Computed values

At the DFT (PBEsol) level, Li2CaBr4 (C2/m) shows an effective mass of electrons of 0.36 m_0.
At the PBEsol+D3(BJ) level, ordered BiOBr₀.₅I₀.₅ (P4mm, tetragonal) shows an effective mass of electrons of 0.35 m_0.
According to r2SCAN+rVV10, a two-dimensional crystal of Pt₃Zr₂Se₁₀ (C2/m, monoclinic) (1 layer) (remark: doubtful) has an effective mass of electrons of 0.45 m_0.
According to DFT (PBEsol), SnCa₂S₂O₂ (Pbam, orthorhombic) has an effective mass of electrons of 0.34 m_0.
At the optB86b-vdW level, ZnCaAsCl (R-3m, rhombohedral) shows an effective mass of electrons of 0.14 m_0.
According to rVV10, a two-dimensional crystal of SiP (R3m, rhombohedral) (1 layer) has an effective mass of electrons of 0.26 m_0.
At the r2SCAN+D3(BJ) level, a two-dimensional crystal of CuI (P-3m1, trigonal) (3 layers) shows an effective mass of electrons of 0.32 m_0.
At the rVV10 level, a two-dimensional crystal of As₂O₃ (C2, monoclinic) (4 layers) shows an effective mass of electrons of 1.25 m_0.
At the rev-vdW-DF2 level, ordered Sn₀.₅Si₀.₂₅Ge₀.₂₅SSe (P1, triclinic) (remark: doubtful: the gap is so narrow that the bands may be inverted) shows an effective mass of electrons of 0.40 m_0.
At the r2SCAN+SOC level, Tl₂Na₃Br₅ (C2/m, monoclinic) shows an effective mass of electrons of 1.12 m_0.
According to DFT (PBEsol), Ge₄Sn₂STe₅ (Cm, monoclinic) (remark: doubtful: the gap is so narrow that the bands may be inverted) has an effective mass of electrons of 0.25 m_0.
According to DFT (LDA), MnKSbI₆ (P312, trigonal) has an effective mass of electrons of 1.72 m_0.
At the rVV10 level, ordered ZnTe₀.₃₇₅Se₀.₆₂₅ (Cm, monoclinic) shows an effective mass of electrons of 0.20 m_0.
At the r2SCAN+rVV10 level, Pb4Cd2O4Br3Cl (P1) shows an effective mass of electrons of 0.44 m_0.
At the hybrid DFT (HSE06) level, Tl₂BeGeTe₄ (I-42m, tetragonal) shows an effective mass of electrons of 0.55 m_0.
According to MS0, Al5As3Sb2 (Cm) (remark: doubtful) has an effective mass of electrons of 0.36 m_0.
At the r2SCAN+D3(BJ) level, a two-dimensional crystal of ordered AuBr₀.₅I₀.₅ (P4₂cm, tetragonal) (4 layers) shows an effective mass of electrons of 1.07 m_0.
According to DFT (PBEsol), Sr2Bi2O2Te3 (C2/m) has an effective mass of electrons of 0.34 m_0.
According to DFT (PBEsol), SnCuScS₃ (Cmc2₁, orthorhombic) (remark: doubtful) has an effective mass of electrons of 0.75 m_0.
At the DFT (r2SCAN) level, ordered Mg₀.₂₅Zn₀.₅Cd₀.₂₅O (Pmmm, orthorhombic) shows an effective mass of electrons of 0.22 m_0.
At the DFT (PBEsol) level, Li2MgZrSe2S2 (P2/m) shows an effective mass of electrons of 0.30 m_0.
At the DFT (r2SCAN) level, InK₄Cl₅ (I4/m, tetragonal) shows an effective mass of electrons of 0.62 m_0.
At the HISS level, a sheet of Mg2MnCl6 (C2/m) (2 layers) shows an effective mass of electrons of 1.07 m_0.
According to LAK, ordered Mg₀.₄Cd₀.₆S₀.₂Se₀.₈ (R3m, rhombohedral) has an effective mass of electrons of 0.18 m_0.
At the vdW-DF level, SnPb₂SSe₂ (Imm2, orthorhombic) (remark: doubtful: the gap is so narrow that the bands may be inverted) shows an effective mass of electrons of 0.12 m_0.
According to MS0, K₂SBr₅Cl (I4mm, tetragonal) has an effective mass of electrons of 0.39 m_0.
At the AK13 level, ordered Hf₀.₅Zr₀.₂₅Ti₀.₂₅PtS₄ (C2/m, monoclinic) (remark: doubtful) shows an effective mass of electrons of 1.06 m_0.
At the r2SCAN+D3(BJ) level, a two-dimensional crystal of In₂Ca₂S₅ (P-3m1, trigonal) (2 layers) shows an effective mass of electrons of 0.21 m_0.
According to r2SCAN+D3(BJ), ordered Hf₀.₈Zr₀.₂Se₂ (C2/m, monoclinic) (remark: doubtful) has an effective mass of electrons of 0.50 m_0.
At the DFT (PBEsol) level, ordered KI₀.₂₅Cl₀.₇₅ (Pm-3m, cubic) shows an effective mass of electrons of 0.41 m_0.
At the DFT (r2SCAN) level, AlCuSeS (Cc, monoclinic) shows an effective mass of electrons of 0.20 m_0.
According to hybrid DFT (HSE06), RhAsP (P2₁, monoclinic) (remark: doubtful) has an effective mass of electrons of 1.11 m_0.